Within DFT-r2SCAN, Co dissolved in cubic AlRh in Pm-3m, cubic (rich limits from the elemental reference phases or the onset of spontaneous vacancy formation, neglecting secondary compound phases) (remark: this method missed its lab check; this route is in doubt) is found to have an equilibrium activation energy of diffusion by Rh vacancies, from its most stable site (Rh-rich) of 6.65 eV and an equilibrium activation energy of diffusion by Rh vacancies, from its most stable site (Al-rich) of 3.62 eV.